| Formula | Symmetry | Functional | Remark | Result |
|---|---|---|---|---|
| CaAsP | C2 | r²SCAN | signs depend on the cell's orientation | lattice contribution to the linear electro-optic coefficient r63 0.41 pm/V; lattice contribution to the linear electro-optic coefficient r22 1.39 pm/V; lattice contribution to the linear electro-optic coefficient r12 0.71 pm/V; lattice contribution to the linear electro-optic coefficient r61 0.51 pm/V; lattice contribution to the linear electro-optic coefficient r32 0.13 pm/V; lattice contribution to the linear electro-optic coefficient r41 -0.11 pm/V |
| Y(HCO2)3 | R3m | r²SCAN | signs depend on the cell's orientation | lattice contribution to the linear electro-optic coefficient r22 -1.48 pm/V; lattice contribution to the linear electro-optic coefficient r51 -1.47 pm/V; lattice contribution to the linear electro-optic coefficient r33 0.87 pm/V; lattice contribution to the linear electro-optic coefficient r13 -0.79 pm/V |
| LaAg5F8 | I-4m2 | r²SCAN | signs depend on the cell's orientation | lattice contribution to the linear electro-optic coefficient r13 -0.02 pm/V; lattice contribution to the linear electro-optic coefficient r51 -0.21 pm/V |
| NH4BAsO4F | Cc | r2SCAN and r2SCAN+rVV10 | signs depend on the cell's orientation | lattice contribution to the linear electro-optic coefficient r31 1.40 pm/V; lattice contribution to the linear electro-optic coefficient r42 0.90 pm/V; lattice contribution to the linear electro-optic coefficient r33 -1.51 pm/V; lattice contribution to the linear electro-optic coefficient r53 0.79 pm/V; lattice contribution to the linear electro-optic coefficient r21 -0.39 pm/V; lattice contribution to the linear electro-optic coefficient r62 -0.25 pm/V |
| MgZnTeSe | R3m | r2SCAN and r2SCAN+rVV10 | signs depend on the cell's orientation | lattice contribution to the linear electro-optic coefficient r22 0.04 pm/V; lattice contribution to the linear electro-optic coefficient r33 -0.23 pm/V; lattice contribution to the linear electro-optic coefficient r13 -0.18 pm/V; lattice contribution to the linear electro-optic coefficient r51 0.15 pm/V |
| NbPtGa | F-43m | r²SCAN | signs depend on the cell's orientation | lattice contribution to the linear electro-optic coefficient r41 -0.60 pm/V |
| Na2MgSiO4 | Pc | r²SCAN | signs depend on the cell's orientation | lattice contribution to the linear electro-optic coefficient r11 -0.99 pm/V; lattice contribution to the linear electro-optic coefficient r31 0.74 pm/V; lattice contribution to the linear electro-optic coefficient r53 0.49 pm/V; lattice contribution to the linear electro-optic coefficient r62 0.46 pm/V; lattice contribution to the linear electro-optic coefficient r21 0.40 pm/V; lattice contribution to the linear electro-optic coefficient r23 0.03 pm/V |
| BaGeTeO6 | P312 | r²SCAN | signs depend on the cell's orientation | lattice contribution to the linear electro-optic coefficient r22 0.35 pm/V; lattice contribution to the linear electro-optic coefficient r41 0.20 pm/V |
| BiGeF7 | P21 | r²SCAN | signs depend on the cell's orientation | lattice contribution to the linear electro-optic coefficient r12 -1.70 pm/V; lattice contribution to the linear electro-optic coefficient r22 -1.89 pm/V; lattice contribution to the linear electro-optic coefficient r61 -1.24 pm/V; lattice contribution to the linear electro-optic coefficient r43 -0.98 pm/V; lattice contribution to the linear electro-optic coefficient r32 -0.36 pm/V; lattice contribution to the linear electro-optic coefficient r63 -0.19 pm/V |
| Cd2ZnTe3 | Cc | r2SCAN and r2SCAN+rVV10 | signs depend on the cell's orientation | lattice contribution to the linear electro-optic coefficient r33 -0.61 pm/V; lattice contribution to the linear electro-optic coefficient r11 0.41 pm/V; lattice contribution to the linear electro-optic coefficient r21 -0.43 pm/V; lattice contribution to the linear electro-optic coefficient r62 -0.40 pm/V; lattice contribution to the linear electro-optic coefficient r23 0.32 pm/V; lattice contribution to the linear electro-optic coefficient r42 0.27 pm/V |
| NaSm3SiS7 | P63 | r²SCAN | signs depend on the cell's orientation | lattice contribution to the linear electro-optic coefficient r33 -1.17 pm/V; lattice contribution to the linear electro-optic coefficient r13 1.00 pm/V; lattice contribution to the linear electro-optic coefficient r41 -0.17 pm/V; lattice contribution to the linear electro-optic coefficient r51 0.11 pm/V |
| BaAl2O4 | Ama2 | r²SCAN | signs depend on the cell's orientation | lattice contribution to the linear electro-optic coefficient r33 0.24 pm/V; lattice contribution to the linear electro-optic coefficient r51 -0.54 pm/V; lattice contribution to the linear electro-optic coefficient r23 -0.07 pm/V; lattice contribution to the linear electro-optic coefficient r13 -0.31 pm/V; lattice contribution to the linear electro-optic coefficient r42 0.20 pm/V |